compound; space group; functional; result
MgSi2O5; Ima2; DFT (r2SCAN); "D_calc 2.76 g/cm³; E_coh per atom 6.16 eV/atom"
B6AsP5; P31m; DFT (r2SCAN); "D_calc 3.40 g/cm³; ΔE vs. competing phases 21 meV atom⁻¹; E_coh per atom 5.15 eV/atom"